First-principles data

rutile TiO2, substitutional Mo impurity at the Ti site, charge +1, spin 1/2, about Cs symmetry, nucleus: Ti with 6 O at 1.94 to 2.01 Å, 3.6 Å from the atom with the most spin, mean of 2 alike / PBEsol on HSE06 geometries (remark: not checked against measurements; its structure isn't quite that of the measured centre) / quadrupole coupling eQVzz/h of ⁴⁷Ti -16.1 MHz